compound  space group  case  functional  remark  result
orthorhombic ordered Hf0.25Zr0.75O2  No. 21  -1.5% (100) biaxial strain  MACE-MPA-0 (machine-learned potential)  -  strain-induced change in total energy 3.739 meV per atom; avg. in-plane stress (+ = tension) -2.709 GPa
tetragonal LaSiGeTaO8  No. 119  -0.75% (100) biaxial strain  PBE  -  strain-induced change in total energy 1.871 meV per atom; avg. in-plane stress (+ = tension) -3.213 GPa
alpha-titanium nitride bromide  No. 59  -3% uniaxial strain parallel to [001]  vdW-DF-C09  -  strain-induced change in total energy 2.550 meV per atom; σ (uniaxial, tension positive) -1.625 GPa
orthorhombic ScHS2  No. 36  +1.5% (010) biaxial strain  PET-OMat-S+D3(BJ) (machine-learned potential)  -  strain-induced change in total energy 2.762 meV per atom; avg. in-plane stress (+ = tension) 1.575 GPa
SnSiGe2  C2/m  +2% biaxial strain in the (001) plane, other dimensions held  GFN1-xTB (tight binding)  -  strain-induced change in total energy 9.445 meV per atom; avg. in-plane stress (+ = tension) 2.878 GPa
InGaS3  R3c  +1.5% shear strain between [11-20] and [1-100]  SevenNet-0 (machine-learned potential)  -  strain-induced change in total energy -0.417 meV per atom; shear stress τ 0.014 GPa
HgZn4S5  R3m  +0.5% uniaxial strain along [1-100]  PBEsol  -  strain-induced change in total energy 0.093 meV per atom; σ (uniaxial, tension positive) 0.390 GPa
Pb3SnTe4  P4/mmm  -2.4% biaxial strain in the (001) plane  PBE  doubtful  strain-induced change in total energy 15.86 meV per atom
ordered W0.5Mo0.5Se2  -  atomically thin sheet, uniaxially strained in-plane by +1.5%, normal to a shortest lattice vector  PBEsol  -  strain-induced change in total energy 2.404 meV per atom; in-plane uniaxial stress (+ tensile, − compressive) 1.708 N/m
orthorhombic In2GaAlSb4  No. 42  -0.75% (001) biaxial strain  MACE-MPA-0+D3(BJ) (machine-learned potential)  -  strain-induced change in total energy 0.609 meV per atom; avg. in-plane stress (+ = tension) -0.414 GPa
SnGe2N4  P21/m  -1% biaxial strain in the (100) plane  r2SCAN  -  strain-induced change in total energy 2.587 meV per atom; avg. in-plane stress (+ = tension) -2.815 GPa
Ti5C2N3  I4/mmm  +3% uniaxial strain along [001], other dimensions held  GFN1-xTB (tight binding)  -  strain-induced change in total energy 10.87 meV per atom; σ (uniaxial, tension positive) 11.27 GPa